DFT-PBEsol predicts that a neutral silicon-on-germanium antisite defect in orthorhombic ordered Sn0.25Ge0.125Si0.625 [Pmm2, No. 25] (cell size N_atoms = 32) has a mean outward shift of the defect site's first shell of neighbours of -0.036 Å and a largest shift of a host atom of 0.036 Å.
DFT-PBEsol predicts that a neutral P vacancy in zinc-blende BP [F-43m] (54-atom cell) has a mean outward shift of the defect site's first shell of neighbours of 0.130 Å and a largest shift of a host atom of 0.130 Å.
PBE+D3(BJ) predicts that a neutral missing selenium atom in 1T-platinum diselenide [P-3m1, No. 164] ((0001)-oriented, in-plane biaxial strain of -2%, supercell size 27 atoms) has a mean outward shift of the defect site's first shell of neighbours of -0.006 Å and a largest shift of a host atom of 0.086 Å.
DFT-PBE predicts that a neutral F vacancy in rutile MgF2 [P42/mnm] (under -1.6% of biaxial strain in the (001) plane, 24-atom cell) has a mean outward shift of the defect site's first shell of neighbours of -0.002 Å and a largest shift of a host atom of 0.023 Å.
DFT-PBEsol gives a neutral missing oxygen atom in rhombohedral RbKSn2O3 [R-3m, No. 166] ((0001) biaxial strain ε = +1% (indexed on the ordered crystal's axes), 28 atoms per cell) a mean outward shift of the defect site's first shell of neighbours of -0.212 Å and a largest shift of a host atom of 0.213 Å.
PBE+D3(BJ) gives a neutral missing antimony atom in rhombohedral antimony telluride [R-3m, No. 166] (cell size N_atoms = 35) a mean outward shift of the defect site's first shell of neighbours of -0.051 Å and a largest shift of a host atom of 0.143 Å.
DFT-PBEsol gives a neutral aluminum-on-gallium antisite defect in rhombohedral ScInAlGaO6 [R3, No. 146] (cell size N_atoms = 40) a mean outward shift of the defect site's first shell of neighbours of -0.058 Å and a largest shift of a host atom of 0.069 Å.
DFT-PBE gives a neutral molybdenum-on-tungsten antisite defect in hexagonal ordered W0.5Mo0.5N [P6_3/mmc, No. 194] ((0001) biaxial strain ε = +0.75% (indexed on the ordered crystal's axes), 32 atoms per cell) a mean outward shift of the defect site's first shell of neighbours of 0.011 Å and a largest shift of a host atom of 0.012 Å.
DFT-PBEsol predicts that a neutral indium-on-scandium antisite defect in trigonal ScCu2InO4 [P-3m1, No. 164] (cell size N_atoms = 32) has a mean outward shift of the defect site's first shell of neighbours of 0.050 Å and a largest shift of a host atom of 0.051 Å.
DFT-PBE predicts that a neutral Sn vacancy (next to 1 Si and 3 Sn) in SiSn [R3m] (32-atom cell) has a mean outward shift of the defect site's first shell of neighbours of -0.475 Å and a largest shift of a host atom of 0.616 Å.
DFT-PBEsol gives a neutral missing silicon atom (next to 2 Ge and 2 Si) in monoclinic ordered Si0.5Ge0.5 [Cm, No. 8] (cell size N_atoms = 30) a mean outward shift of the defect site's first shell of neighbours of -0.353 Å and a largest shift of a host atom of 0.405 Å.
DFT-PBEsol gives a neutral In vacancy (site 1 of 2) in InAlAs2 [R3m] (32-atom cell) a mean outward shift of the defect site's first shell of neighbours of -0.338 Å and a largest shift of a host atom of 0.407 Å.
DFT-PBEsol predicts that a neutral missing silicon atom (site 1 of 2) in tetragonal NiSi3P4 [I-42m, No. 121] (cell size N_atoms = 32) has a mean outward shift of the defect site's first shell of neighbours of -0.205 Å and a largest shift of a host atom of 0.218 Å.
DFT-PBE gives a neutral Al vacancy (next to 6 Al, 4 Pt and 4 Ru) in Ru2Pt2NiAl5 [P4mm] (40-atom cell) a mean outward shift of the defect site's first shell of neighbours of -0.025 Å and a largest shift of a host atom of 0.073 Å.
DFT-PBEsol gives a neutral missing lead atom in antiperovskite Sr3PbO (cell size N_atoms = 40) a mean outward shift of the defect site's first shell of neighbours of 0.043 Å and a largest shift of a host atom of 0.043 Å.
r2SCAN+D3(BJ) gives a neutral missing molybdenum atom (site 2 of 2) in orthorhombic TiMo2TaS8 [Pmm2, No. 25] (cell size N_atoms = 24) a mean outward shift of the defect site's first shell of neighbours of 0.077 Å and a largest shift of a host atom of 0.136 Å.
DFT-PBE gives a neutral missing hafnium atom in orthorhombic hafnium oxide [Pbca, No. 61] (cell size N_atoms = 24) a mean outward shift of the defect site's first shell of neighbours of 0.256 Å and a largest shift of a host atom of 0.517 Å.
PBE+D3(BJ) predicts that a neutral missing selenium atom (next to 1 Mo and 2 W) in orthorhombic WMo2ReSe8 [Pmm2, No. 25] (cell size N_atoms = 24) has a mean outward shift of the defect site's first shell of neighbours of -0.064 Å and a largest shift of a host atom of 0.092 Å.
DFT-PBE predicts that a neutral silicon-on-germanium antisite defect in orthorhombic GeSi2 [Imm2, No. 44] (cell size N_atoms = 30) has a mean outward shift of the defect site's first shell of neighbours of -0.044 Å and a largest shift of a host atom of 0.045 Å.
DFT-r2SCAN predicts that a neutral O vacancy (site 11 of 11) in Ta2O5 [Cm] (42-atom cell) has a mean outward shift of the defect site's first shell of neighbours of -0.054 Å and a largest shift of a host atom of 0.198 Å.
PBE+D3(BJ) gives a neutral Sn-on-Bi antisite in SnBi2Sb2Te7 [P-3m1] (36-atom cell) a mean outward shift of the defect site's first shell of neighbours of -0.018 Å and a largest shift of a host atom of 0.053 Å.
DFT-PBE predicts that a neutral chromium-on-tantalum antisite defect in orthorhombic chromium tantalate [Cmmm, No. 65] (-3% biaxial strain in the (001) plane ({001} in the parent tetragonal cell), 24-atom supercell) has a mean outward shift of the defect site's first shell of neighbours of -0.006 Å and a largest shift of a host atom of 0.108 Å.
DFT-PBEsol predicts that a neutral zirconium-on-hafnium antisite defect in rhombohedral HfZrCO [R3m, No. 160] (cell size N_atoms = 28) has a mean outward shift of the defect site's first shell of neighbours of 0.033 Å and a largest shift of a host atom of 0.053 Å.
DFT-PBE predicts that a neutral F vacancy in YLuSe2F2 [R-3m] (24-atom cell) has a mean outward shift of the defect site's first shell of neighbours of -0.261 Å and a largest shift of a host atom of 0.639 Å.